MoO2(C2H5)Cl(ads) → MoO2(C2H4)Cl(ads) + H(ads) on the Mo(110) surface / harmonic transition-state theory on RPBE//rev-vdW-DF2 / log10 of the forward rate constant in s⁻¹ (200 °C): 5.2 / log10 of the forward rate constant in s⁻¹ (300 °C): 6.5 / log10 of the forward rate constant in s⁻¹ (400 °C): 7.5 / log10 of the backward rate constant in s⁻¹ (300 °C, per site at unit coverages): 2.6